First-principles data

We ran transition-state theory on r2SCAN+rVV10 on the etch step (*Si)3Si(CH3) + HF(g) → (*Si)2SiF(CH3) + *SiH (HF breaking the Si-Si back bond) on CH$_3$-passivated Si(111) with one CH$_3$ per outermost Si atom (1.15 nm² cell) (remark: this method missed its lab check on barriers; a lower path may exist) and found that its log10 of the rate of crossing the barrier in s⁻¹ (from the gas at 1 Torr, per free site, 25 °C) is -32.8, its log10 of the rate of crossing the barrier in s⁻¹ (from the gas at 1 Torr, per free site, 250 °C) is -17.6, its log10 of the rate of crossing the barrier in s⁻¹ (from the gas at 1 Torr, per free site, 600 °C) is -9.3 and its log10 of the rate constant of crossing the barrier in s⁻¹ (from the adsorbed state, 25 °C) is -26.4.